## hydroxylated m-HfO<sub>2</sub>(-111) with terminal and bridging OH coverages of 2.3 and 2.3 nm⁻², F atom (bonded to Hf of the surface; accepting an H bond from O) of reacted NF3 (split into FN (on O) and 2 × F (on Hf)), coverage 0.76 per nm²
r²SCAN ΔSCF on r²SCAN+rVV10 geometries results
remark: its lab check passed, but had no case like this; other products may be lower
fluorine 1s ionisation energy referred to the adsorbate-free surface's vacuum level after calibration against a single measured line: 688.62 eV

## α-cristobalite SiO2(101) with 4.9 Si-CH3 per nm², F atom (in FXe; bonded to Xe) of reacted XeF2 (split into CH3FXe (with CH3 from the slab, with no bond to the surface) and F (on Si)), coverage 0.61 per nm²
PBEsol ΔSCF on r²SCAN+rVV10 geometries results
remark: its lab check passed, but had no case like this; other products may be lower
fluorine 1s ionisation energy referred to the adsorbate-free surface's vacuum level after calibration against a single measured line: 687.34 eV

## amorphous Al2O3 with 7.2 OH per nm², F atom (bonded to C; one of 2 alike) of intact adsorbed CF2, coverage 0.90 per nm²
PBEsol ΔSCF on r²SCAN+rVV10 geometries results
remark: its lab check passed, but had no case like this; one small patch, and a learned potential made the glass; the surface is metastable, as it has a lower form; at best metastable, as a reacted form is lower; a bond of the surface opens
fluorine 1s ionisation energy referred to the adsorbate-free surface's vacuum level after calibration against a single measured line: 690.94 eV